First-principles data

Ti<sub>5</sub>NbRh<sub>4</sub> (#123)
functional: r²SCAN
unscreened free-electron (Drude) plasma energy: 4.24 eV
lowest principal unscreened plasma frequency: 2.11 eV
lowest bulk plasmon energy: 11.11 eV
percentage of solar radiation absorbed by an opaque slab: 40 %
visible light transmittance of a 10 nm film: 26 %
spectral width of the hyperbolic regime: 0.00 eV

Y<sub>8</sub>As<sub>3</sub>PS<sub>3</sub> (#166)
functional: r²SCAN
unscreened free-electron (Drude) plasma energy: 3.02 eV
lowest principal unscreened plasma frequency: 2.95 eV
lowest bulk plasmon energy: 16.60 eV
percentage of solar radiation absorbed by an opaque slab: 57 %
visible light transmittance of a 10 nm film: 67 %
spectral width of the hyperbolic regime: 0.00 eV

Mg2Ir6B (Fm-3m)
functional: r²SCAN
unscreened free-electron (Drude) plasma energy: 4.61 eV
lowest bulk plasmon energy: 17.11 eV
plasmonic quality factor −ε<sub>1</sub>/ε<sub>2</sub> at 633 nm: 0.33
percentage of solar radiation absorbed by an opaque slab: 33 %
visible light transmittance of a 10 nm film: 21 %
⟨ε<sub>2</sub>^inter⟩ (800–2500 nm): 57

YNiSi (#62)
functional: r²SCAN
unscreened free-electron (Drude) plasma energy: 3.47 eV
lowest principal unscreened plasma frequency: 2.85 eV
lowest bulk plasmon energy: 15.90 eV
percentage of solar radiation absorbed by an opaque slab: 51 %
visible light transmittance of a 10 nm film: 32 %
spectral width of the hyperbolic regime: 0.00 eV

YPd<sub>2</sub>Ge<sub>2</sub> (#139)
functional: r²SCAN
unscreened free-electron (Drude) plasma energy: 5.49 eV
lowest principal unscreened plasma frequency: 4.63 eV
lowest bulk plasmon energy: 14.74 eV
plasmonic quality factor −ε<sub>1</sub>/ε<sub>2</sub> at 633 nm: 0.40
percentage of solar radiation absorbed by an opaque slab: 41 %
visible light transmittance of a 10 nm film: 45 %

PtCu<sub>2</sub>Au<sub>3</sub> (#12)
functional: r²SCAN
unscreened free-electron (Drude) plasma energy: 5.84 eV
lowest principal unscreened plasma frequency: 5.58 eV
plasmonic quality factor −ε<sub>1</sub>/ε<sub>2</sub> at 633 nm: 0.67
percentage of solar radiation absorbed by an opaque slab: 31 %
visible light transmittance of a 10 nm film: 30 %
spectral width of the hyperbolic regime: 0.00 eV

Sc<sub>4</sub>CN (#10)
functional: r²SCAN
unscreened free-electron (Drude) plasma energy: 2.61 eV
lowest principal unscreened plasma frequency: 2.49 eV
lowest bulk plasmon energy: 13.73 eV
percentage of solar radiation absorbed by an opaque slab: 62 %
visible light transmittance of a 10 nm film: 58 %
spectral width of the hyperbolic regime: 0.00 eV

Zr<sub>8</sub>NS<sub>2</sub> (#12)
functional: r²SCAN
unscreened free-electron (Drude) plasma energy: 2.91 eV
lowest principal unscreened plasma frequency: 2.50 eV
lowest bulk plasmon energy: 18.39 eV
percentage of solar radiation absorbed by an opaque slab: 42 %
visible light transmittance of a 10 nm film: 21 %
spectral width of the hyperbolic regime: 0.00 eV

Nb<sub>4</sub>SiC<sub>2</sub> (#63)
functional: r²SCAN
unscreened free-electron (Drude) plasma energy: 3.02 eV
lowest principal unscreened plasma frequency: 2.78 eV
lowest bulk plasmon energy: 21.85 eV
percentage of solar radiation absorbed by an opaque slab: 41 %
visible light transmittance of a 10 nm film: 19 %
spectral width of the hyperbolic regime: 0.00 eV

Zr<sub>2</sub>Fe<sub>3</sub>Ir (#166)
functional: r²SCAN
unscreened free-electron (Drude) plasma energy: 3.54 eV
plasmonic quality factor −ε<sub>1</sub>/ε<sub>2</sub> at 633 nm: 0.11
percentage of solar radiation absorbed by an opaque slab: 41 %
visible light transmittance of a 10 nm film: 19 %
⟨ε<sub>2</sub>^inter⟩ (800–2500 nm): 38

RbNaAl2Si2 (P4mm)
functional: r²SCAN
unscreened free-electron (Drude) plasma energy: 1.76 eV
lowest principal unscreened plasma frequency: 0.13 eV
lowest bulk plasmon energy: 0.57 eV
optical transparency window width ΔE above the plasmon: 0.04 eV
percentage of solar radiation absorbed by an opaque slab: 63 %
visible light transmittance of a 10 nm film: 35 %

Y2Pt3Si5 (Ibam)
functional: r²SCAN
unscreened free-electron (Drude) plasma energy: 2.95 eV
lowest principal unscreened plasma frequency: 2.12 eV
lowest bulk plasmon energy: 17.94 eV
percentage of solar radiation absorbed by an opaque slab: 48 %
visible light transmittance of a 10 nm film: 27 %
spectral width of the hyperbolic regime: 0.00 eV

UPSe (#129)
functional: r²SCAN
unscreened free-electron (Drude) plasma energy: 3.71 eV
lowest principal unscreened plasma frequency: 0.41 eV
lowest bulk plasmon energy: 17.96 eV
percentage of solar radiation absorbed by an opaque slab: 55 %
visible light transmittance of a 10 nm film: 57 %
spectral width of the hyperbolic regime: 0.04 eV

ScZr<sub>4</sub>N<sub>5</sub> (#87)
functional: r²SCAN
unscreened free-electron (Drude) plasma energy: 7.21 eV
lowest principal unscreened plasma frequency: 6.84 eV
lowest bulk plasmon energy: 2.91 eV
optical transparency window width ΔE above the plasmon: 0.29 eV
plasmonic quality factor −ε<sub>1</sub>/ε<sub>2</sub> at 633 nm: 7.4
percentage of solar radiation absorbed by an opaque slab: 16 %

BaAgN (#12)
functional: r2SCAN+rVV10
unscreened free-electron (Drude) plasma energy: 2.92 eV
lowest principal unscreened plasma frequency: 1.93 eV
lowest bulk plasmon energy: 7.46 eV
percentage of solar radiation absorbed by an opaque slab: 52 %
visible light transmittance of a 10 nm film: 44 %
spectral width of the hyperbolic regime: 0.00 eV

YRuAl<sub>11</sub> (#12)
functional: r²SCAN
unscreened free-electron (Drude) plasma energy: 5.06 eV
lowest principal unscreened plasma frequency: 4.08 eV
lowest bulk plasmon energy: 16.26 eV
plasmonic quality factor −ε<sub>1</sub>/ε<sub>2</sub> at 633 nm: 0.47
percentage of solar radiation absorbed by an opaque slab: 28 %
visible light transmittance of a 10 nm film: 14 %

RhPtSi (#216)
functional: r²SCAN
unscreened free-electron (Drude) plasma energy: 7.15 eV
lowest bulk plasmon energy: 22.27 eV
plasmonic quality factor −ε<sub>1</sub>/ε<sub>2</sub> at 633 nm: 0.20
percentage of solar radiation absorbed by an opaque slab: 35 %
visible light transmittance of a 10 nm film: 23 %
⟨ε<sub>2</sub>^inter⟩ (800–2500 nm): 16

ScHfMn4 (F-43m)
functional: r²SCAN
unscreened free-electron (Drude) plasma energy: 2.96 eV
lowest bulk plasmon energy: 15.30 eV
plasmonic quality factor −ε<sub>1</sub>/ε<sub>2</sub> at 633 nm: 0.10
percentage of solar radiation absorbed by an opaque slab: 43 %
visible light transmittance of a 10 nm film: 24 %
⟨ε<sub>2</sub>^inter⟩ (800–2500 nm): 38

SrNiAs (#109)
functional: r²SCAN
unscreened free-electron (Drude) plasma energy: 3.29 eV
lowest principal unscreened plasma frequency: 3.16 eV
lowest bulk plasmon energy: 13.66 eV
plasmonic quality factor −ε<sub>1</sub>/ε<sub>2</sub> at 633 nm: 0.42
percentage of solar radiation absorbed by an opaque slab: 54 %
visible light transmittance of a 10 nm film: 49 %

LaRuP2 (P21/m)
functional: r²SCAN
unscreened free-electron (Drude) plasma energy: 2.68 eV
lowest principal unscreened plasma frequency: 1.82 eV
lowest bulk plasmon energy: 16.11 eV
percentage of solar radiation absorbed by an opaque slab: 53 %
visible light transmittance of a 10 nm film: 29 %
spectral width of the hyperbolic regime: 0.00 eV

SrAu<sub>2</sub>BiSb (#11)
functional: r2SCAN+rVV10
unscreened free-electron (Drude) plasma energy: 3.93 eV
lowest principal unscreened plasma frequency: 1.89 eV
lowest bulk plasmon energy: 11.72 eV
percentage of solar radiation absorbed by an opaque slab: 48 %
visible light transmittance of a 10 nm film: 25 %
spectral width of the hyperbolic regime: 0.00 eV

LuAg<sub>4</sub> (#87)
functional: r²SCAN
unscreened free-electron (Drude) plasma energy: 5.02 eV
lowest principal unscreened plasma frequency: 4.96 eV
lowest bulk plasmon energy: 10.08 eV
plasmonic quality factor −ε<sub>1</sub>/ε<sub>2</sub> at 633 nm: 0.37
percentage of solar radiation absorbed by an opaque slab: 38 %
visible light transmittance of a 10 nm film: 23 %

Sr3Al2Ge2 (C2/m)
functional: r²SCAN
unscreened free-electron (Drude) plasma energy: 2.76 eV
lowest principal unscreened plasma frequency: 1.81 eV
lowest bulk plasmon energy: 12.02 eV
percentage of solar radiation absorbed by an opaque slab: 57 %
visible light transmittance of a 10 nm film: 34 %
spectral width of the hyperbolic regime: 0.12 eV

Ba<sub>2</sub>Mg<sub>6</sub>In (#12)
functional: r²SCAN
unscreened free-electron (Drude) plasma energy: 3.35 eV
lowest principal unscreened plasma frequency: 3.27 eV
lowest bulk plasmon energy: 9.52 eV
plasmonic quality factor −ε<sub>1</sub>/ε<sub>2</sub> at 633 nm: 0.63
percentage of solar radiation absorbed by an opaque slab: 32 %
visible light transmittance of a 10 nm film: 29 %

Ni2GaGe3 (C2221)
functional: r²SCAN
unscreened free-electron (Drude) plasma energy: 4.43 eV
lowest principal unscreened plasma frequency: 3.08 eV
lowest bulk plasmon energy: 17.42 eV
percentage of solar radiation absorbed by an opaque slab: 40 %
visible light transmittance of a 10 nm film: 17 %
spectral width of the hyperbolic regime: 0.00 eV

La2Pt3Ga6 (P-62m)
functional: r²SCAN
unscreened free-electron (Drude) plasma energy: 3.78 eV
lowest principal unscreened plasma frequency: 3.30 eV
lowest bulk plasmon energy: 13.74 eV
plasmonic quality factor −ε<sub>1</sub>/ε<sub>2</sub> at 633 nm: 0.65
percentage of solar radiation absorbed by an opaque slab: 37 %
visible light transmittance of a 10 nm film: 37 %

YAuSi (P63/mmc)
functional: r²SCAN
unscreened free-electron (Drude) plasma energy: 3.64 eV
lowest principal unscreened plasma frequency: 3.30 eV
lowest bulk plasmon energy: 14.35 eV
plasmonic quality factor −ε<sub>1</sub>/ε<sub>2</sub> at 633 nm: 0.46
percentage of solar radiation absorbed by an opaque slab: 48 %
visible light transmittance of a 10 nm film: 41 %

Zn3Ga7 (C2/m)
functional: r²SCAN
unscreened free-electron (Drude) plasma energy: 9.94 eV
lowest principal unscreened plasma frequency: 8.87 eV
lowest bulk plasmon energy: 13.40 eV
plasmonic quality factor −ε<sub>1</sub>/ε<sub>2</sub> at 633 nm: 1.8
percentage of solar radiation absorbed by an opaque slab: 11 %
visible light transmittance of a 10 nm film: 11 %

La<sub>2</sub>Cu<sub>3</sub>Ag (#69)
functional: r²SCAN
unscreened free-electron (Drude) plasma energy: 4.67 eV
lowest principal unscreened plasma frequency: 3.94 eV
lowest bulk plasmon energy: 11.37 eV
plasmonic quality factor −ε<sub>1</sub>/ε<sub>2</sub> at 633 nm: 1.6
percentage of solar radiation absorbed by an opaque slab: 32 %
visible light transmittance of a 10 nm film: 50 %

TiCu<sub>4</sub>Zn (#47)
functional: r²SCAN
unscreened free-electron (Drude) plasma energy: 5.63 eV
lowest principal unscreened plasma frequency: 4.74 eV
lowest bulk plasmon energy: 12.76 eV
plasmonic quality factor −ε<sub>1</sub>/ε<sub>2</sub> at 633 nm: 0.53
percentage of solar radiation absorbed by an opaque slab: 33 %
visible light transmittance of a 10 nm film: 27 %

LaRuSn3 (Pm-3n)
functional: r²SCAN
unscreened free-electron (Drude) plasma energy: 1.86 eV
lowest bulk plasmon energy: 14.18 eV
percentage of solar radiation absorbed by an opaque slab: 46 %
visible light transmittance of a 10 nm film: 20 %
⟨ε<sub>2</sub>^inter⟩ (800–2500 nm): 28

BaPt<sub>5</sub>Ga<sub>3</sub> (#63)
functional: r²SCAN
unscreened free-electron (Drude) plasma energy: 3.40 eV
lowest principal unscreened plasma frequency: 2.95 eV
lowest bulk plasmon energy: 12.20 eV
plasmonic quality factor −ε<sub>1</sub>/ε<sub>2</sub> at 633 nm: 0.11
percentage of solar radiation absorbed by an opaque slab: 40 %
visible light transmittance of a 10 nm film: 26 %